Calculated properties

At the WC level, CdZnTe2 (space group R-3m) (remark: doubtful: it includes the strain energy of another functional's geometry) shows an enthalpy of formation of -0.2 eV/atom.
At the DFT-PBE level, BaCaHf2O6 (space group Pm) (remark: doubtful: it includes the strain energy of another functional's geometry) shows an enthalpy of formation of -3.3 eV/atom.
At the PBE+U level, Fe₂SrSiO₆ (space group C2) shows an enthalpy of formation of -2.5 eV/atom.
According to DFT-PBEsol, FeMn₃Si₄ (space group R3) has an enthalpy of formation of -0.6 eV/atom.
At the DFT-r2SCAN level, SnSi3C2Ge2 (space group Cm) shows an enthalpy of formation of 0.3 eV/atom.
According to vdW-DF-cx, PdTe2 (space group Pbca) (remark: doubtful: it includes the strain energy of another functional's geometry) has an enthalpy of formation of -0.3 eV/atom. Measurements on PdTe2 (P-3m1) find a formation enthalpy of -75.75 kJ/mol (298.15 K, solution calorimetry).
According to DFT (LDA), MoTiZr₂Se₈ (space group P2/m) (remark: doubtful: it includes the strain energy of another functional's geometry) has an enthalpy of formation of -1.0 eV/atom.
At the DFT-r2SCAN level, Ba2CaTi3O9 (space group Cmmm) shows an enthalpy of formation of -3.4 eV/atom.
According to DFT-PBE, GaTlSSe (space group R3m) has an enthalpy of formation of -0.5 eV/atom.
At the PBE+D3(BJ) level, SnAlCu₅Ag (space group R3m) shows an enthalpy of formation of 0.0 eV/atom.
According to DFT-PBEsol, MgZn3S3Se (space group P3m1) has an enthalpy of formation of -0.9 eV/atom.
According to vdW-DF2, ordered Ga₀.₂₅Al₀.₇₅P₀.₂₅Sb₀.₂₅As₀.₅ (space group Amm2) (remark: doubtful: it includes the strain energy of another functional's geometry) has an enthalpy of formation of -0.5 eV/atom.